tetragonal ScPt6Al (P4/mmm), B_i⁰ center, 32-atom cell by DFT (r2SCAN) -> maximum change in position of a host atom 0.140 Å
In7P2As2Sb3 (I-4m2), neutral As interstitial, 28-atom cell by DFT (r2SCAN) -> maximum change in position of a host atom 1.739 Å
orthorhombic ordered Sn0.1Ge0.9 (Imm2), O_i⁰ center, 30-atom cell by DFT (r2SCAN) -> maximum change in position of a host atom 0.437 Å
hexagonal Y4ZnN3 (P6_3/mmc), H_i⁰ center, 48-atom cell by DFT (r2SCAN) -> maximum change in position of a host atom 0.092 Å
tetragonal ordered Sn0.0625Ge0.125Si0.8125 (P-42m), O_i⁰ center, 32-atom cell by DFT-PBEsol -> maximum change in position of a host atom 0.388 Å
tetragonal RhSbO4 (I4_1md), H_i⁰ center, 24-atom cell by DFT (r2SCAN) -> maximum change in position of a host atom 0.323 Å
Mg6ZnGa (C2/m), neutral B interstitial, 32-atom cell by DFT (r2SCAN) -> maximum change in position of a host atom 0.134 Å
tetragonal BaAu2O2 (I4_1/amd), H_i⁰ center, 30-atom cell by hybrid DFT (HSE06) -> maximum change in position of a host atom 0.815 Å